* amorphous InGaZnO₄, O atom (bonded to 1 In and 2 Ga; 3.97 Å from the defect) at interstitial H (charge +1; as a hydroxyl; nearest metals Ga at 2.4 Å, In at 2.5 Å, In at 2.7 Å, In at 2.9 Å and In at 3.0 Å): LAK on r2SCAN geometries (remark: such values missed their lab check; a learned potential made the glass) NQCC C_Q for ¹⁷O 3.53 MHz